monoclinic Na3FeF6; r2SCAN+U; shear modulus of elasticity: 27.3 GPa; modulus of elasticity in tension: 69.9 GPa; lateral contraction ratio ν: 0.28; density: 3.22 g/cm^3; bulk modulus (K): 52.4 GPa; Ranganathan–Ostoja-Starzewski anisotropy index: 0.27